Simulation summary

baddeleyite (ZrO2), defect pair of a C-on-O substitution and a Mg-on-Zr substitution, charge -1, spin 1/2, on the O site with 3 Zr at a mean 2.09 Å, about C1 symmetry, nucleus: Zr with 6 O at 2.05 to 2.29 Å and 1 C at 2.61 Å, 2.61 Å from the atom with the most spin by DD-PBE0 on HSE06 geometries (remark: this charge is never the stable one; the sign means little, as η is near 1) → quadrupole coupling eQVzz/h of ⁹¹Zr -52.2 MHz
ordered Hf0.5Zr0.5O2 [Pc, #7], defect pair of a Ta-on-Hf substitution and an O monovacancy, polar orthorhombic phase, Hf and Zr in alternate (001) planes, charge 0, spin 1/2, on the O site with 2 Hf and 2 Zr at a mean 2.19 Å, about C1 symmetry, nucleus: Zr with 6 O at 2.07 to 2.21 Å, 3.32 Å from the atom with the most spin by DD-PBE0 on HSE06 geometries (remark: not checked against measurements) → quadrupole coupling eQVzz/h of ⁹¹Zr -40.5 MHz